{"formula": "Sn3SiO8", "sg": "No. 121", "case": "keeping the Zr3SiO8 lattice", "xc": "r2SCAN", "remark": "doubtful", "hole mass (harmonic mean over directions) [m_e]": 2.471}
{"formula": "HfSnPtS6", "sg": "P3m1", "xc": "rev-vdW-DF2", "hole mass (harmonic mean over directions) [m_e]": 1.216}
{"formula": "MgTiN2", "sg": "No. 156", "xc": "HSE06", "remark": "doubtful", "hole mass (harmonic mean over directions) [m_e]": 0.502}
{"formula": "Mo4SeTe7", "sg": "No. 156", "case": "ε_biax = -3.6% in the (0001) plane, all other strains zero", "xc": "rev-vdW-DF2", "remark": "doubtful: two programs disagree under rev-vdW-DF2", "hole mass (harmonic mean over directions) [m_e]": 0.786}
{"formula": "C18H10Cl2", "sg": "No. 2", "case": "2 GPa", "xc": "TASK", "hole mass (harmonic mean over directions) [m_e]": 2.500}
{"formula": "Li2MgCl4", "sg": "No. 65", "case": "keeping the Li2MgBr4 lattice", "xc": "PBEsol+D3(BJ)", "hole mass (harmonic mean over directions) [m_e]": 2.856}
{"formula": "PdTeO3", "sg": "No. 11", "xc": "r2SCAN", "hole mass (harmonic mean over directions) [m_e]": 1.531, "median energy of the optical transitions [eV]": 5.306}
{"formula": "LaTaO4", "sg": "No. 88", "xc": "r2SCAN", "remark": "doubtful", "hole mass (harmonic mean over directions) [m_e]": 2.350}